Calculated properties

Calculations on YAgAu in Cmcm, orthorhombic with DFT (r2SCAN) yield a V/N of 21.0 Å^3/atom.
Calculations on Ca3Pt2Zn in Pnma with DFT (r2SCAN) yield a V/N of 23.8 Å^3/atom.
With r²SCAN+rVV10, we obtain for Y4NiTe3 in Cmmm, orthorhombic a V/N of 27.7 Å^3/atom.
With DFT (r2SCAN), we obtain for Ca8Au3As2 in Cmmm a V/N of 28.0 Å^3/atom.
Calculations on Rb2VF6 in Immm, orthorhombic with r²SCAN+U yield a V/N of 17.2 Å^3/atom.
With r²SCAN+rVV10, we obtain for Tl4La3CeS8 in R-3m a V/N of 28.7 Å^3/atom.
Calculations on YbBiBr6 in R3, rhombohedral with r²SCAN+rVV10 yield a V/N of 33.8 Å^3/atom.
With DFT (r2SCAN), we obtain for Sr2ZrTiO6 in P4mm a V/N of 13.2 Å^3/atom.
With r²SCAN+U+rVV10, we obtain for Fe2TcCl8 in C2/m, monoclinic a V/N of 25.1 Å^3/atom.
With r²SCAN+rVV10, we obtain for C17H15BrN2O2 in P-1, triclinic a V/N of 10.0 Å^3/atom.
With DFT (r2SCAN), we obtain for ZrPd4Sb in Cmmm, orthorhombic a V/N of 16.8 Å^3/atom.
Calculations on Li2UV2S6 in C2/m, monoclinic with DFT (r2SCAN) yield a V/N of 18.9 Å^3/atom.
With DFT (r2SCAN), we obtain for Na3SrNp2S6 in C2/m, monoclinic a V/N of 24.3 Å^3/atom.
Calculations on NpIr2Si2 in P4/nmm, tetragonal with DFT (r2SCAN) yield a V/N of 16.9 Å^3/atom.
With DFT (r2SCAN), we obtain for V4Fe5Al in P4/mmm a V/N of 12.3 Å^3/atom.
With DFT (r2SCAN), we obtain for CuS3Br in Pmna, orthorhombic a V/N of 22.7 Å^3/atom.